Computed values

Calculations on Mo(CH₂CHCHCH₂)₃(ads) → Mo(CH₂CHCHCH₂)₂(CH₂CHCCH₂)(ads) + H(ads) on Mo(110) at an O precoverage of 11.4 nm⁻² (simulation cell of 1.75 nm² in the surface plane) with harmonic transition-state theory on optB88-vdW//rev-vdW-DF2 (remark: the same calculation in rev-vdW-DF2 missed its lab check on clean surfaces' barriers; the layer has a lower arrangement that the search missed; the barrier may be far too high, as the path may not begin at the reactant's lowest pose; the layer rearranges into a higher form than its reference, and a lower one may exist; may be too fast, as any rise to the separated fragments isn't counted) yield a log10 kf(200 °C) in s⁻¹ of 0.1, a log10 kf(300 °C) in s⁻¹ of 2.4 and a log10 kf(400 °C) in s⁻¹ of 4.1.
With harmonic transition-state theory on optB88-vdW//rev-vdW-DF2, we obtain for the reaction Rh(C2H4)2(Cp)* → Rh(C2H4)2* + (Cp)* on Rh(211) precovered with 7.9 O per nm² (simulation cell of 1.78 nm² in the surface plane) (remark: the same calculation in rev-vdW-DF2 missed its lab check on clean surfaces' barriers; the layer rearranges into a higher form than its reference, and a lower one may exist; an adsorbate's ring lies on the surface, and has nearly left its metal; an adsorbed state may be short-lived; only an estimate, as no saddle converged; may be too fast, as any rise to the separated fragments isn't counted) a log10 kf(200 °C) in s⁻¹ of 13.0, a log10 kf(300 °C) in s⁻¹ of 13.1 and a log10 kf(400 °C) in s⁻¹ of 13.1.
Calculations on the elementary reaction AlCpCl2* → AlCpCl* + Cl* at the Al/Rh-terminated (110) face of RhAl with harmonic transition-state theory on RPBE//rev-vdW-DF2 (remark: an adsorbate's ring lies on the surface, and has nearly left its metal) yield a log10 kf(200 °C) in s⁻¹ of 9.3, a log10 kf(300 °C) in s⁻¹ of 9.8, a log10 kf(400 °C) in s⁻¹ of 10.2 and a base-10 logarithm of the per-site reverse rate constant in s⁻¹ at 300 °C and unit coverages of 9.0.
Calculations on the reaction HI* → H* + I* on Ru(0001) precovered with 1.9 (EtCp) per nm² (simulation cell of 1.59 nm² in the surface plane) with harmonic transition-state theory on r2SCAN+rVV10//rev-vdW-DF2 (remark: the same calculation in rev-vdW-DF2 missed its lab check on clean surfaces' barriers) yield a log10 kf(200 °C) in s⁻¹ of 11.6, a log10 kf(300 °C) in s⁻¹ of 11.8, a log10 kf(400 °C) in s⁻¹ of 12.0 and a base-10 logarithm of the per-site reverse rate constant in s⁻¹ at 300 °C and unit coverages of -10.2.